Q: What does GGA-PBE give for a (100) slab of ZrTiO4 (zirconium titanium oxide) (Pmma, #51) (7.8-Å-thick slab)?
A: The specific surface energy is 0.70 J/m².